At the HISS level, Fe on Ga's site in InGaZnO4 in P2/m (with its cations ordered, net spin 4 μB at charge +1 and 5 μB at charge 0) (remark: such barriers missed their lab check, and real ones can be far lower) shows a classical barrier for electron capture at charge state +1 (configuration-coordinate diagram) of 0.62 eV, a Marcus barrier for electron capture in charge state +1 of 1.01 eV, an Eb,p (classical, CC diagram, q = 0 before capture) of 0.02 eV and a Marcus-theory energy barrier to hole capture, initial charge 0 of 0.04 eV.
At the r2SCAN level, Hg at the Hf position in monoclinic HfO2 (spin state with total moment 1 μB for defect charge -3 and 0 μB for defect charge -4, metastable form of the defect at charge -4) (remark: one charge is never the lowest (negative U); one vibration describes it poorly; such barriers missed their lab check, and real ones can be far lower) shows a classical barrier for electron capture at charge state -3 (configuration-coordinate diagram) of 0.61 eV.